First-principles data

DFT (r2SCAN) gives YCu₃Al₄O₁₂ (P1̄, triclinic) (remark: the magnetic order is undecided) a net magnetization of 0.10 μ_B/atom.
DFT (r2SCAN) predicts that GdFe₆Ga₆ (Immm, orthorhombic) has a volumetric mass density of 8.14 g/cm^3, a decomposition energy (negative if stable) of -5 meV per atom, a cohesive energy of 4.04 eV per atom and a DOS at EF of 0.41 per eV per atom.
DFT (r2SCAN) predicts that Mg2PdO4 (Imma) has a net magnetization of 0.00 μ_B/atom.
r2SCAN+rVV10 gives Li₄MnNH₃ (Pmmn, orthorhombic) a net magnetization of 0.00 μ_B/atom.